Calculated properties

ordered ZnS0.5Se0.5 [P3m1, #156]
functional: WC
calculated smallest valence-to-conduction band gap at the same k-point: 1.237 eV

NbW2MoS8 [P3m1, #156], -1.5% biaxial strain in the (0001) plane
functional: GFN1-xTB (tight binding)
remark: doubtful: it relaxed to a cell whose proportions differ from the given one's by over 8%
volume per atom: 16.6 A^3/atom